| Formula | Space group | System | experiment | Theory | Remark | Result |
|---|---|---|---|---|---|---|
| TaRu₅ | P6̄2m | - | - | MACE-MPA-0 (machine-learned potential) | - | enthalpy of formation -0.10 eV/atom |
| cubic perovskite SrGeO₃ | - | Ta substitutional on Sr (Ta_{Sr}), site fraction 1/8 | - | r²SCAN | - | ΔV_atom/V_atom 11.34 % |
| LaRh₂Cu₄ | I4/mmm | Zr substitutional on La (Zr_{La}), site fraction 1/4 | - | GGA-PBEsol | - | DOS near EF (about ±0.4 eV) 0.771 states/eV per atom |
| Ti₂PBi | P6₃/mmc | - | - | r²SCAN | - | DOS near EF (about ±0.4 eV) 0.508 states/eV per atom |
| Zr₅Se₄ (1 1 0) surface | I4/m | 7.3 Å slab | - | GGA-PBEsol | doubtful | DOS near EF (about ±0.2 eV) 0.500 states/eV per atom |
| Fe₄Cu₂Al₃Ga₃ | I4/mmm | - | - | r²SCAN | doubtful: it includes the strain energy of another functional's geometry | formation energy referenced to the P4/mmm phases of Fe₂CuAl₃ and Fe₂CuGa₃ 1.436 meV/atom |
| Mo₂SeTe₃ | - | sheet | - | HSE | - | DOS near EF (about ±0.4 eV) 0.218 states/eV per atom |
| CuAl₈ (1 1 0) surface | I4/mmm | 11.9 Å slab | - | DFT-LDA | - | workfunction 4.55 eV |
| WMoCrC3 | P-6 | - | - | optB86b-vdW | - | DOS near EF (about ±0.4 eV) 0.274 states/eV per atom |
| NaCrSe₂ | R3m | - | NaCrSe2 (R-3m): ordered moment = 2.36 μB (for Cr, powder neutron diffraction) | r2SCAN+SOC | - | largest local spin magnetic moment μ_spin 3.171 Bohr magnetons; largest single-atom μ_orb (magnitude) 0.003 Bohr magnetons |
| Zr₂TiAu (1 1 0) surface | P4/mmm | 8.8 Å slab | - | r²SCAN | - | DOS near EF (about ±0.2 eV) 1.079 states/eV per atom |
| Al3BNP3 | Cm | (010) surface, 7.0 Å film | - | r²SCAN | - | theoretical minimum direct band gap 1.506 eV |